DFT results

According to PBEsol+SOC, vanadium tin oxide (V3SnO8) in P2 has a net spin moment of 0.25 μ_B/atom.
At the r2SCAN level, CdGd3O in R-3m (-1% uniaxial strain along [0001]) shows a net spin moment of 0.00 μ_B/atom.
At the SOGGA level, Ni7Si in Fm-3m (-2.4% uniaxial strain along [111]) shows a net spin moment of 0.29 μ_B/atom.
According to PBEsol, yttrium cobalt molybdenum oxide (Y2CoMoO6) in R-3 (remark: not the ground state) has a net spin moment of 0.30 μ_B/atom.
According to PBEsol, intermetallic Fe3In4 in C2/m (under 8 GPa) has a net spin moment of 0.00 μ_B/atom.
According to HSE06, Fe7Sn7F34 in C2/m (remark: not the ground state) has a net spin moment of 0.71 μ_B/atom.
According to HSE06, strontium cobalt aluminum oxide (SrCoAlO6) in P-31c (keeping the SrCoGaO6 lattice) has a net spin moment of 0.44 μ_B/atom.
According to PBEsol, Y2FeC2 in C2/m (+3% biaxial strain in the (001) plane, other dimensions held) has a net spin moment of 0.14 μ_B/atom.
According to rMS-RPBEl, Co4CuNiAl2 in Cmmm has a net spin moment of 0.73 μ_B/atom.
According to PBEsol, europium nickel silicide (EuNiSi3) in I4mm has a net spin moment of 1.32 μ_B/atom.
According to PBEsol, Am2O2BrCl in P4mm (+3% (100) biaxial strain, out-of-plane dimension fixed) has a net spin moment of 2.00 μ_B/atom.
At the PBEsol level, chromium tin carbide (CrSn4C5) in P3m1 shows a net spin moment of 0.20 μ_B/atom.
At the HSEsol level, intermetallic MnCo2Al3 in P4/mmm shows a net spin moment of 0.93 μ_B/atom.
At the LDA level, C1b MnNiSb ((001)-plane biaxial strain: +0.75%) shows a net spin moment of 1.33 μ_B/atom. Experiment gives unstrained MnNiSb (cubic, F-43m) a saturation moment per atom of 1.31 μB (low temperature).
At the HSE06 level, Zr2Fe2GeSb in I-42d shows a net spin moment of 0.50 μ_B/atom.
According to r2SCAN, Ta2CuLaO7Cl in P4/mmm has a net spin moment of 0.08 μ_B/atom.
According to PBEsol+SOC, TaRuCoGa in F-43m (+2% biaxial strain in the (111) plane) has a net spin moment of 0.24 μ_B/atom.
According to PBEsol, Fe3GeO4 in I-42m (at 3 GPa) (remark: not the ground state) has a net spin moment of 1.50 μ_B/atom.
At the PBEsol level, intermetallic ZnMnPd6 in P4/mmm shows a net spin moment of 0.50 μ_B/atom.
According to HSE06, lanthanum iron iridium silicide (La2FeIr4Si3) in P-4m2 (remark: not the ground state) has a net spin moment of 0.27 μ_B/atom.
At the WC level, MoAsF6 in R-3 shows a net spin moment of 0.38 μ_B/atom.
According to r2SCAN, Zr3Co3Zn2Hg in Amm2 (-4.5% biaxial strain in the (001) plane, other dimensions held) has a net spin moment of 0.20 μ_B/atom.
At the HSE06 level, sodium strontium iron nitride (NaSr2Fe2N3) in C2/c (uniaxial [100] strain of -4.5%, laterally clamped) shows a net spin moment of 0.00 μ_B/atom.
At the HSE06 level, Fe4As5O13 in P-1 (remark: not the ground state) shows a net spin moment of 0.86 μ_B/atom.